Computed values

Task: estimate the DFT (r2SCAN) result for NiHfF₇ (P2₁, #4) (start: r²SCAN).
Answer: band gap of the r2SCAN run from which G0W0 starts 0.75 eV